Calculated properties

the reaction Ru(acac)2(CO)2* → Ru(acac)2(CO)* + CO* on Ru(0001) precovered with 5.0 H per nm² (1.59 nm² cell, acac: acetylacetonate) was studied in harmonic transition-state theory on RPBE//rev-vdW-DF2 (remark: the search may have missed a lower arrangement of the layer; any barrier to entering the layer is left out; may be too fast, as any rise to the separated fragments isn't counted), where its log10 of the reaction probability per collision from the gas (300 °C, if the layer doesn't block it) equals -15.5. Within harmonic transition-state theory on optB88-vdW//rev-vdW-DF2, the surface reaction MoF6_ads → MoF5_ads + F_ads on Mo(110) with 5.3 × 10¹⁴ cm⁻² of preadsorbed NH (1.12 nm² cell) (remark: the same calculation in rev-vdW-DF2 missed its lab check on clean surfaces' barriers; the layer rearranges into a higher form than its reference, and a lower one may exist; any barrier to entering the layer is left out; DFT didn't follow the whole path; the saddle is mainly another motion than the bond's breaking; may be too fast, as any rise to the separated fragments isn't counted) is found to have a log10 of the reaction probability per collision from the gas (300 °C, if the layer doesn't block it) of 0.0. the reaction Rh(acac)(cod)* → Rh(CH3C(O)CHC(CH2)O)(cod)* + H* on Rh(111) precovered with 5.1 H per nm² (1.57 nm² cell, acac: acetylacetonate, cod: 1,5-cyclooctadiene) was studied in harmonic transition-state theory on rev-vdW-DF2 (remark: this method missed its lab check on clean surfaces' barriers; any barrier to entering the layer is left out; may be too fast, as any rise to the separated fragments isn't counted), where its log10 of the reaction probability per collision from the gas (300 °C, if the layer doesn't block it) equals 0.0.